First-principles data

## La2ScAlO6 (P4/mmm), at 1.5 GPa
MACE-MPA-0 (machine-learned potential) results
atomic volume: 12 Å³ per atom

## Fe3InO6 (R3, rhombohedral)
PET-OMat-S (machine-learned potential) results
Hill shear modulus: 69.08 GPa
Young's modulus (Voigt–Reuss–Hill average): 182.8 GPa
single-crystal elastic constant C11: 293.7 GPa
single-crystal elastic constant C12: 141.9 GPa
single-crystal elastic constant C13: 118.6 GPa
single-crystal elastic constant C33: 222.8 GPa

## Na2Al2SiPb (P4mm)
PET-OMat-S (machine-learned potential) results
atomic volume: 24 Å³ per atom

## NiMnCl4 (Cmmm, orthorhombic)
revPBE results
theoretical VBM–CBM gap: 0.2 eV

## Cd2PdPt (C2/m, monoclinic)
PET-OMAD-S (machine-learned potential) results
atomic volume: 17 Å³ per atom

## AlCuOS (R3m, rhombohedral)
DFT (PBEsol) results
formation energy per atom: -1.1 eV per atom

## WRuIr2O8 (Cmmm), -3% biaxial strain in the (100) plane, other dimensions held
MACE-MPA-0 (machine-learned potential) results
strain energy per atom: 41.62 meV/atom
avg. in-plane stress (+ = tension): -21.45 GPa

## CuNiRh (I4mm, tetragonal), +1% biaxial strain in the (001) plane
DFT (PBE) results
D(E) averaged from about 0.2 eV below to about 0.2 eV above EF: 1.252 states/eV per atom
mean carrier speed at the Fermi energy: 2.786 10⁵ m/s
spin polarisation of the electronic states near the Fermi level: -44.13 %
maximum atom-resolved spin moment: 0.699 Bohr magnetons
strain energy per atom: 0.899 meV/atom

## Co2Cu3 (R-3m), -3% biaxial strain in the (0001) plane
MACE-MPA-0 (machine-learned potential) results
atomic volume: 11 Å³ per atom

## MgGeP2 (I-42d)
DFT (PBE) results
remark: doubtful
CBM effective mass: 0.43 m0

## β-HCrO2 (Pmn21, orthorhombic)
DFT-LDA results
remark: not the ground state
net magnetization: 0.8 μ_B/atom

## ordered Sc0.4In0.2Al0.4N (R-3m, rhombohedral)
PET-MAD-S 1.6+D3(BJ) (machine-learned potential) results
remark: without LO-TO splitting
top zone-centre optical mode: 737 1/cm